Q: What does PET-OMat-S (machine-learned potential) give for Ti$_3$Zn$_2$Al (#123)?
A: The bulk modulus is 104 GPa.

Task: estimate the r²SCANh result for CsRbPb$_2$STe$_2$ (#8) ([001], [010] shear strain component = +1.8%).
Answer: computed band gap E$_g$ 1.52 eV

Task: estimate the vdW-DF3-opt2 result for BaPdTe$_2$O$_6$ (#15).
Answer: computed minimum direct band gap 1.828 eV

Q: What does MACE-MPA-0 (machine-learned potential) give for BaGa2PbO6 (R-3)?
A: The elastic constant C$_{44}$ is 17.86 GPa, the Poisson's ratio ν$_H$ in the Hill approximation is 0.334, the longitudinal sound speed in the polycrystalline material is 4.778 km s⁻¹, the speed of sound (shear waves, polycrystal) is 2.385 km s⁻¹ and the Θ$_D$ (elastic) is 314.7 K.

Task: estimate the TM result for Ga$_6$P$_3$As$_2$Sb (#115).
Answer: formation energy per atom -0.27 eV atom⁻¹

Q: What does DFT (r2SCAN) give for Nb$_4$InB$_2$P (#187) (remark: doubtful)?
A: The phonon-limited in-plane resistivity ρ$_{ab}$ at 300 K is 38.16 μΩ·cm, the e-ph resistivity at 300 K (I ∥ c) is 37.76 μΩ·cm, the λ$_e$-ph is 0.153 and the average distance an electron travels between collisions at 300 K is 15.42 nm.

Task: estimate the TASK result for CaPb$_3$Te$_2$Br$_4$ (#6).
Answer: directionally averaged hole effective mass (harmonic mean) 1.566 m₀

Task: estimate the DFT (LDA) result for TaNb$_2$Mo$_2$Rh (#107) (pressurized to 8 GPa).
Answer: density of states within about 0.4 eV of the Fermi energy 0.685 states/eV per atom

Task: estimate the hybrid DFT (HSE06) result for TlSbTeO$_6$ (#149) ((0001) biaxial strain, ε = +2%).
Answer: computed band gap E$_g$ 2.43 eV

Q: What does PET-OMat-S (machine-learned potential) give for CaLa$_2$Ir (#166)?
A: The bulk modulus is 23 GPa.

Task: estimate the DFT-PBEsol result for YScSi$_2$ (#38) (at the lattice parameters of YScGe$_2$).
Answer: lowest Γ-point phonon frequency excluding acoustic modes (imaginary reported as negative) 164.7 cm^-1

Task: estimate the LAK result for YNi$_3$Al$_2$ (#65) (at the lattice parameters of YNi$_3$Ga$_2$).
Answer: density of states within about 0.2 eV of the Fermi energy 0.709 states/eV per atom

Q: What does DFT (r2SCAN) give for Li$_2$BaCaAs$_2$ (#164) (at the lattice parameters of Li$_2$BaCaP$_2$)?
A: The lowest Γ-point phonon frequency excluding acoustic modes (imaginary reported as negative) is 83.17 cm^-1.

Q: What does CHGNet 0.3.0 (machine-learned potential) give for PtNi (#166) (remark: without LO-TO splitting)?
A: The top zone-centre optical mode is 205 cm^-1.

Q: What does PET-OMAD-S (machine-learned potential) give for HgZnTe$_2$ (#160)?
A: The directionally averaged lattice thermal conductivity κ$_L$ at 300 K is 1.200 W/mK, the lattice thermal conductivity κ$_⊥$ (normal to c) at 300 K is 1.331 W/mK, the κ$_L$ along the c axis at 300 K is 0.937 W/mK and the isotropic average of the lattice thermal conductivity tensor at 300 K in the absence of isotopic disorder is 1.207 W/mK.

Task: estimate the DFT (r2SCAN) result for ZrNbMo$_4$ (#164).
Answer: lowest Γ-point phonon frequency excluding acoustic modes (imaginary reported as negative) 160.4 cm^-1